According to r²SCAN, Zn3TaTi2 (P4/mmm) has a volume of 15 Å³ per atom.

At the r²SCAN level, Rh2NbZr3 (P4/mmm) shows an interband ε2 (3 eV) of 14 and an interband ε2 (5 eV) of 14.

According to r2SCAN+rVV10 shifted to the HSE06 gap, NpBiNa2Se4 (P2/m) has a calculated onset above band gap of 0.54 eV, an onset of direct absorption at 10 per μm of 2.31 eV, a direct absorption at 589 nm of 0.91 per μm and an efficiency of an ideal solar cell 0.5 μm thick by direct absorption of 19.7 %.

At the r²SCAN level, ZnPd2Sr3 (Pnma) shows a volume of 29 Å³ per atom.

At the r²SCAN level, AgCe2LiO2Te2 (P-4m2) shows a volume of 22 Å³ per atom.

According to r²SCAN, EuKCs2F6 (P-1) has a nearest neighbours (Eu–F) of 2.23 Å, a nearest neighbours (K–F) of 2.58 Å and a nearest neighbours (Cs–F) of 3.03 Å.

According to r²SCAN, Y4SrS6 (Cmcm) has a volume of 23 Å³ per atom.

At the r2SCAN+rVV10 level, C26H19N3O6 (C2) shows an electron density of states mass of 6.3 m_e, an effective density of conduction states at 300 K of 4e+20 per cm³, a distance to the next conduction band of 1.21 eV, a hole mass of 2.8 m_e, a hole density of states mass of 4.1 m_e and an effective density of valence states at 300 K of 2.1e+20 per cm³.